First-principles data

Formula; Symmetry; Functional; Reflectance (450 nm) [%]; Reflectance (550 nm) [%]; Reflectance (633 nm) [%]; Reflectance (650 nm) [%]
scandium hafnium titanium nitride Sc3Hf4TiN8; R-3m, #166; r2SCAN meta-GGA; 7; 72; 86; 87
Sc-Hf-Al compound ScHf4Al; C2/m, #12; r2SCAN meta-GGA; 53; 56; 58; 58